DFT results

## Na3AuO2 (P42/mnm), Mn substituting for Au, 1 in 8
r2SCAN results
total spin magnetic moment of the cell: 4 μ_B
largest atomic spin magnetic moment: 3.462 μ_B

## Ga2AlNP2 (I-4m2, #119), (100) surface plane, film 7.3 angstroms in thickness
SOGGA results
theoretical lowest direct band-gap energy E_dir: 0.600 eV

## AgCu3Ni2Sn2 (R-3m, #166), (11-20) surface plane, film 6.4 angstroms in thickness
HSE06 results
work function Φ: 4.56 eV

## Fe2CoPt3 (P2/m, #10)
HISS results
net magnetic moment μ: 1.67 Bohr magnetons per atom

## Cu2HgSnSSe3 (Cm), As substituting for Se (site 1 of 2), 1 in 12
r2SCAN results
a-axis length: 8.191 Å
unit-cell parameter b: 8.135 Å
c lattice constant: 7.016 Å
mean distance between the dopant and its 4 nearest neighbours: 2.471 Å
lattice volume change on a per-atom basis: -0.240 %

## Mg4In3Ga2 (C2/m, #12)
HSE06 results
theoretical energy gap: 0.00 eV

## SnHgS2 (P-3m1, #164)
r2SCAN results
direction-averaged hole mass m_h (harmonic mean): 0.528 m_e

## CuGa2AsSe2 (Cmc21), (010) surface, 6.8 Å film
HSEsol results
valence band maximum below the vacuum level: 5.67 eV

## BaMg (P4/mmm, #123), (101) surface plane, film 12.1 angstroms in thickness
LDA results
E_surf: 0.67 J m-2

## Pt2B (Fddd), neutral Pt vacancy, 24-atom cell
LDA results
DOS near E_F (about ±0.4 eV): 0.290 states/eV per atom

## Bi2Te3-type indium(III) telluride, Al at the In position (Al_In), sublattice concentration 1/14
rVV10 results
DOS near E_F (about ±0.4 eV): 0.386 states/eV per atom

## rock-salt sodium chloride, (001) surface plane, film 11.2 angstroms in thickness
r2SCAN results
conduction band minimum below the vacuum level: 1.09 eV
expt.: NaCl (rock salt, Fm-3m): electron affinity = 0.5 eV (single crystal, from lowering of Na work function at Na colloids in NaCl, photoconductivity versus photoemission threshold)

## Y4SiPSe2 (P2/m, #10)
TM results
formation enthalpy: -1.67 eV per atom

## Gd2BiO2 (I4/mmm, #139), (100) surface plane, film 7.7 angstroms in thickness
PBEsol results
E_surf: 1.00 J m-2

## Cd8O2Se5S (P1, #1)
r2SCAN results
formation enthalpy: -0.84 eV per atom

## Ca2Nb2O7 (C2/m), Na substituting for Ca, 1 in 6
r2SCAN results
a-axis length: 6.763 Å
unit-cell parameter b: 9.622 Å
c lattice constant: 5.518 Å
mean distance between the dopant and its 6 nearest neighbours: 2.403 Å
lattice volume change on a per-atom basis: 0.286 %

## Sc3Ir2Ga4 (C2/m)
PET-MAD-S 1.6 (machine-learned potential) results
min. optical phonon freq. at Γ (imag. as negative): 73.21 1/cm

## TaNb14Sb (P4/mmm, #123), neutral Nb vacancy (V_Nb) (site 5 of 5), 32-atom simulation cell, with respect to the elemental phases
HSE06 results
remark: doubtful: it includes the strain energy of another functional's geometry
formation energy: 2.94 eV

## Sc4PSe2S (P2/m, #10), neutral Sc vacancy (V_Sc) (next to 2 P, 1 S and 3 Se), 32-atom simulation cell, with respect to the elemental phases
HSE06 results
remark: doubtful: it includes the strain energy of another functional's geometry
formation energy: 1.83 eV

## TaRh2, (001)-oriented slab, thickness ~12 Å, Ir replacing the outermost Rh atoms
r2SCAN results
theoretical energy gap: 0.00 eV

## HfSnS3Te (Cm, #8), neutral S antisite on the Te site (S_Te) (next to 3 Hf), 24-atom simulation cell, with respect to the elemental phases
HSE06+D3(BJ) results
remark: doubtful: it includes the strain energy of another functional's geometry
formation energy: -1.16 eV

## Cu7Al (R-3m, #166), (11-20) surface plane, film 6.4 angstroms in thickness
HSE06 results
DOS near E_F (about ±0.2 eV): 0.202 states/eV per atom

## Ag2MoBr6, neutral Mo antisite on the Ag site (Mo_Ag) in a sheet, 36-atom simulation cell, with respect to the elemental phases
r2SCAN results
formation energy: -1.51 eV

## Ti6C3N2 (C2/m, #12)
HSE06 results
DOS near E_F (about ±0.4 eV): 0.285 states/eV per atom